## GaCr$_{3}$N (P$\bar{4}$m2)
r²SCAN results
site magnetic moment (max.): 2.43 μB
saturation magnetic polarisation J$_{s}$: 0.00 T
magnitude of the spin polarisation P at the Fermi energy: 0.0 %
energy change from FM to the most stable non-FM ordering: -235 meV per magnetic atom

## FeBi2 (Pnnm)
r²SCAN results
site magnetic moment (max.): 2.53 μB
saturation magnetic polarisation J$_{s}$: 0.33 T
magnitude of the spin polarisation P at the Fermi energy: 6 %
energy change from FM to the most stable non-FM ordering: 10 meV per magnetic atom